Calculated properties

## a proton bound to O at the 180° domain wall on (11-20) in R3c LiTaO3, the Y wall, charge +1, defect at (0.625, 0.875, 0.25) of the non-polar parent's rhombohedral cell, one defect per 81 Å² of wall
HSE06 on r²SCAN+rVV10 geometries results
remark: not checked against measurements; the defect changes its form as the wall passes; uncorrected for its images' field, which can attract the wall
binding energy to the wall (positive if they attract): 0.107 eV
size of its energy difference between the two domains: 0.017 eV

## amorphous InGaZnO4 (cooled at 270 K/ps), O atom (bonded to 2 In and 2 Zn; 3.23 Å from the defect) at an O vacancy holding two H (charge 0; as two H on metals; the missing O was bonded to 3 Zn; nearest metals Zn at 1.6 Å, Zn at 2.1 Å, Zn at 2.3 Å, Zn at 3.1 Å and In at 3.7 Å)
HSE06 on r²SCAN geometries results
remark: such values missed their lab check; a learned potential made the glass
quadrupole coupling C_Q of ¹⁷O: -2.03 MHz

## (0001) surface of β-Si3N4 bearing 6.0 NH2 and 6.0 NH per square nanometer, band of the rock of CH3 bonded to Si (the highest in wavenumber of 3 such; 3 modes per cell) at the reacting site after the step N-H* + SiMe3Cl → N-SiMe3* + HCl, supercell cross-section 1.5 nm²
r²SCAN+rVV10 results
remark: the product may have lower forms
share of the named motion in the band: 69 %

## wet-etch step in which HF in water breaks the Ge-O bond of the GeO2 cluster model Ge(OH)F2-OGe(OH)3, 3 additional explicit water molecules, 1 M etchant, associative mechanism
PBE0-D3(BJ)/SMD//B3LYP-D4 results
remark: this method missed its lab check; the change with temperature is unreliable
log10 of the Eyring rate per bond in s⁻¹ (80 °C, 1 mol/L of etchant): 7.3

## CH2C(C)CC(CH)CH2 + O → CH2C(C)CC(CH)CH + OH reaction with all species adsorbed on Ru(10-15)
r²SCAN+rVV10//rev-vdW-DF2 results
remark: not checked against measurements
reaction energy (each species adsorbed separately): 0.92 eV

## Ta-doped InGaZnO4 (R3m, 25% of In sites substituted, 3.1×10²¹ cm⁻³), crystalline, Ga and Zn in distinct layers, ordered neutral dopants, lattice constants fixed at pristine r2SCAN values, SOC neglected
TASK on r²SCAN geometries results
remark: the same calculation in HSE06 missed its lab check; dopant states pin the Fermi level, so the carrier count is an estimate
computed change in the band gap on doping (between the host-like band edges): -0.066 eV

## α-cristobalite SiO2(101) with single silanols (one OH per surface Si) at 4.9 per nm², reaction O-HfCl3* + glycol → O-HfCl2(OCH2CH2OH)* + HCl (co-reactant's ligand exchange; following O-H* + HfCl4 → O-HfCl3* + HCl; the grafted Hf is bonded to one O and one OH of the surface), periodic surface cell, 1.63 nm²
transition-state theory on rev-vdW-DF2//r²SCAN+rVV10 results
remark: r2SCAN+rVV10 missed its lab check on barriers; a lower path may exist; the products lie above the transition state
log10 of the rate constant of crossing the barrier in s⁻¹ (from the adsorbed state, 100 °C): 4.6
log10 of the rate constant of crossing the barrier in s⁻¹ (from the adsorbed state, 200 °C): 6.2
log10 of the rate constant of crossing the barrier in s⁻¹ (from the adsorbed state, 300 °C): 7.3
log10 of the rate constant of crossing the barrier in s⁻¹ (from the adsorbed state, 400 °C): 8.0

## clean Ru(0001) compared with amorphous SiO2 with an OH density of 4.1 nm⁻², initial uptake of bis(cyclopentadienyl)ruthenium after the inhibitor aniline (100 Pa; a layer with a one-molecule gap in each cell wherever it stays), 10 Pa precursor partial pressure
transition-state theory on optB88-vdW//r²SCAN+rVV10 (no better than guessing on published processes) results
remark: r2SCAN+rVV10 missed its lab check on sticking probabilities; first steps on ideal surfaces, not a film's selectivity; one patch of a glass that a learned potential made; the slab has a lower form; this approach missed its lab check on selectivity; uptake on Ru(0001) may be too high
log10 of the uptake rate on Ru(0001) over that on SiO2 (150 °C): 14.4
log10 of the uptake rate on Ru(0001) over that on SiO2 (250 °C): 11.6
log10 of the uptake rate on Ru(0001) over that on SiO2 (350 °C): 9.7